Simulation summary

With rev-vdW-DF2, we obtain for the Langmuir–Hinshelwood step H₂O₂* + Cl* → OOH* + HCl* on the (111) surface of Ir precovered with 7.8 Cl per nm² (periodic surface cell of 1.03 square nanometres) (remark: the barrier may be too high, as the path starts above the reactants' lowest state; the saddle has no imaginary mode on a rigid slab; the layer rearranges into a higher form than its reference, and a lower one may exist; the search may have missed a lower arrangement of the layer; the saddle is mainly another motion than the bond's breaking; a reactant or product has no intact minimum) an O-H separation at the saddle point for the dissociating bond of 1.07 Å, a hydrogen-chlorine distance in the activated complex (bond being formed) of 1.71 Å, a Bader charge on the adsorbate in the transition state (net) of -0.42 e and a ZPE correction to Ea,fwd of -0.04 eV. With rev-vdW-DF2, we obtain for the reaction HCOOH* → HCOO* + H* on Mo(110) precovered with 1.8 CH2CHCHCH2 per nm² (1.12 nm² cell) (remark: the layer has a lower arrangement that the search missed) an O-H separation at the saddle point for the dissociating bond of 1.24 Å, an imaginary frequency of the transition state (magnitude, rigid slab) of 1279 cm⁻¹, a Bader charge on the adsorbate in the transition state (net) of -1.19 e and a ZPE correction to Ea,fwd of -0.17 eV. Calculations on the reaction HCOOH* → HCOO* + H* on Ru(0001) precovered with 2.5 acac per nm² (1.59 nm² cell, acac: acetylacetonate) with rev-vdW-DF2 yield an O-H separation at the saddle point for the dissociating bond of 1.32 Å, an imaginary frequency of the transition state (magnitude, rigid slab) of 1089 cm⁻¹, a Bader charge on the adsorbate in the transition state (net) of -0.36 e and a ZPE correction to Ea,fwd of -0.18 eV.